{"compound": "TaH on Si-terminated TaSi2(10-12)", "method": "rev-vdW-DF2", "remark": "the surface itself rearranges", "shortest Ta–Si bond length between adsorbate and surface [Å]": 2.50, "shortest bond from adsorbate Ta to surface Ta [Å]": 2.71, "shortest H–Ta bond length between adsorbate and surface [Å]": 1.91, "intra-adsorbate Ta–H bond length [Å]": 1.94}